Q: What does ωB97M-V//PBE0-D3(BJ) give for gaseous NbCl2?
A: The broken-symmetry doublet–quartet energy difference, E(BS doublet) − E(quartet) is 50.0 kJ mol⁻¹.

Task: estimate the PBEsol on r²SCAN geometries result for Cl_Cu at the (111) CTB in cubic copper [Fm-3m] (remark: not checked against measurements).
Answer: E_seg at the site nearest the fault plane, negative for binding -0.051 eV and segregation energy at the lowest-energy site near the fault (negative = bound) -0.062 eV

Task: estimate the r²SCAN+rVV10 result for the etch step (*Si)2(*SiF)Si• + CH3Cl(g) → (*Si)2(*SiF)SiCl + CH3(g) (the dangling bond taking Cl from CH3Cl) on fluorine-passivated Si(100)-2×1 surface with one fluorine atom on each dimer atom (computational cell spanning 1.18 nm² in the surface plane) (remark: not checked against measurements).
Answer: energy of adsorption before reaction (negative = favourable) -0.39 eV, reaction energy from separated reactants to separated products -0.53 eV, E(adsorbed products) − E(separated reactants) -0.63 eV and desorption energy of the gas-phase product 0.11 eV

Q: What does LAK on r²SCAN geometries give for a Zn atom (neighbours O at 1.87, 1.95 and 2.00 Å; nearest metal In at 3.02 Å; 2.02 Å from the defect) at an O vacancy (charge +1; the missing O was bonded to 2 In, 1 Ga and 1 Zn; nearest metals Ga at 1.7 Å, Zn at 2.0 Å, In at 2.5 Å, In at 2.9 Å and Ga at 3.2 Å) in low-density a-InGaZnO4 (ρ = 5.53 g/cm³) (remark: not checked against measurements; a learned potential made the glass; the isotropic part lacks core polarization; this form is never the stable one in HSE06)?
A: The isotropic HFCC of ⁶⁷Zn is 71.1 MHz, the principal ⁶⁷Zn HFCC (smallest in magnitude) is 63.2 MHz, the ⁶⁷Zn HFC tensor principal value of intermediate magnitude is 66.8 MHz and the principal value of A(⁶⁷Zn) with the largest magnitude is 83.4 MHz.

Task: estimate the r²SCAN+rVV10//rev-vdW-DF2 result for the dissociation of adsorbed SiClCH3 into adsorbed SiCH3 and Cl on Ni(111) (remark: the same calculation in rev-vdW-DF2 missed its lab check).
Answer: E_TS − E_IS, with the adsorbed reactant as initial state 0.13 eV

Task: estimate the HSE06 result for Cu on Si's site in Si2N2O [Cmc21] (charge 0, spin 3/2, about C1 symmetry, nucleus: Si with 1 O at 1.62 Å and 3 N at 1.71 to 1.73 Å, 3.16 Å from the atom with the most spin) (remark: the isotropic part lacks core polarization).
Answer: ²⁹Si isotropic hyperfine coupling constant 6.92 MHz and anisotropic ²⁹Si hyperfine constant b (A∥ = a + 2b) -0.34 MHz

Q: What does r²SCAN-D4//ωB97X-D3(BJ) give for the dissociation of gaseous Mo(CO)4(OH2) into Mo(CO)4 and H2O (remark: not checked against measurements)?
A: The BDE(0 K) is 0.95 eV.

Task: estimate the scalar-relativistic r²SCAN result for an isolated pair of neutral Cl and La atoms (lowest electronic state found).
Answer: energy of the next electron configuration found above the lowest at 2.2 Å separation 0.29 eV

Q: What does r2SCAN give for an O atom (neighbours Zn at 1.90 Å (which has 3 O), In at 2.21 Å (4 O), In at 2.27 Å (4 O), In at 2.37 Å (6 O); 2.87 Å from the defect) at an O vacancy (charge +1; the missing O was bonded to 1 In and 3 Zn; nearest metals In at 2.2 Å, Zn at 2.2 Å, Zn at 2.3 Å, Zn at 2.5 Å and Zn at 3.7 Å) in amorphous 2:1:2 indium-gallium-zinc oxide (remark: not checked against measurements; a learned potential made the glass; it may ionize in a larger cell; this form is never the stable one in HSE06)?
A: The ¹⁷O isotropic hyperfine coupling constant is -95.0 MHz, the ¹⁷O HFC tensor principal value of least magnitude is -84.0 MHz, the intermediate-magnitude principal value of the ¹⁷O hyperfine tensor is -85.0 MHz and the principal ¹⁷O HFCC (largest in magnitude) is -115 MHz.

Q: What does rev-vdW-DF2 on r²SCAN+rVV10 geometries give for one He atom in hydrogenated amorphous silicon carbonitride (SiCN:H) with 39% H (modelled as Si36N22C28H54) (at one cell's bottleneck, centred 2.11 Å from the nearest atom of the undisturbed glass, closest contact He to H 2.24 Å) (remark: not checked against measurements; the glass is a bond-switching model)?
A: The E_a for permeation (highest transition state on the easiest route through the glass vs. the free gas) is 0.05 eV and the E_a for diffusion (highest transition state on the easiest route through the glass vs. the most stable site) is 0.10 eV.

Q: What does HSE06 give for the C_N–V_N complex in aluminum nitride (charge +3, spin 1/2, about Cs symmetry, nucleus: Al with 3 N at 1.88 to 1.89 Å and 1 C at 1.93 Å, 1.93 Å from the atom with the most spin) (remark: the isotropic part lacks core polarization)?
A: The ²⁷Al Fermi contact coupling A_iso is -25.5 MHz and the axial part b of the aluminum-27 hyperfine interaction (A∥ = A_iso + 2b) is -0.23 MHz.

Task: estimate the rev-vdW-DF2 result for Ta(CH3O) adsorbed on the nitrogen-terminated (10-11) face of epsilon-phase TaN (remark: this method missed its lab check).
Answer: formation energy relative to Ta(s), CH4(g), H2O(g) and H2(g) -0.05 eV

Q: What does r²SCAN+rVV10 give for W(CO)6 adsorbed on a full inhibitor layer of (dimethylamino)trimethylsilane (bound by SiMe3(NMe2) + H* → SiC3H9* + C2H7N; 2.7 per nm²) on amorphous Al2O3 with 7.2 OH per nm² (1.11 nm² cell) (remark: not checked against measurements; one patch of a glass that a learned potential made; the slab has a lower form)?
A: The adsorption energy for molecular (undissociated) adsorption, negative if favourable is -0.63 eV.

Task: estimate the r2SCAN result for Y on Zr's site in HfZrO4 [P-1] (an ordered alloy).
Answer: nearest-neighbour Y–O distance, charge state 0 2.17 Å and displacement of Y from the lattice site in charge state 0 0.12 Å

Q: What does RPBE//r²SCAN+rVV10 give for the ligand transfer F* + Hacac → acac* + HF, which hands acac to a top Sc atom (originally bonded to 5 F) on ScF3(100) at its fivefold site (1.62 nm² cell) (remark: not checked against measurements)?
A: The adsorption energy of the reactant in the initial state, negative when bound is -0.74 eV, the reaction energy from the separated reactants to the separated products is -0.13 eV, the reaction energy to the adsorbed products, referenced to the separated reactants, excluding desorption is -0.49 eV and the E_des of the gaseous product is 0.36 eV.

Task: estimate the PBE0-D3(BJ) result for gaseous Al(GeH3)Cl2.
Answer: d(Al-Ge), centre to ligand 2.444 Å, d(Al-Cl), centre to ligand 2.090 Å, central Al atomic charge from intrinsic atomic orbitals 0.83 e and QTAIM charge on the central Al 2.18 e